Calculated properties

| Formula | Space group | Functional | Remark | Energy of mixing from MgRh2O4 and CaRh2O4 in the Fd-3m structure [meV/atom] |
|---|---|---|---|---|
| CaMgRh4O8 | #216 | DFT-r2SCAN | doubtful: it includes the strain energy of another functional's geometry | 15.71 |